DFT results

Formula; Space group; Case; Theory; Remark; Si 2p BE shift vs. pristine crystal [eV]; Si 2p BE shift due to initial-state effects, relative to the perfect lattice [eV]; Final-state relaxation contribution to the Si 2p BE shift from the perfect-lattice value [eV]
diamond cubic Si; Fd-3m; Ge on Si's site next to Sb on Si's site, charge +1, atom: Si with 3 Si at 2.34 to 2.35 Å and 1 Sb at 2.55 Å, 2.6 Å from the defect; r2SCAN ΔSCF; "such values missed their lab check; one k-point can split like atoms by about 0.3 eV; the frozen core may make Si's shifts 10 to 20% too large"; 0.58; 0.62; -0.04